HfMgZn₄ (F4̄3m) ((1,1) superlattice) was studied in PBE, where its heat of formation equals -0.1 eV per atom.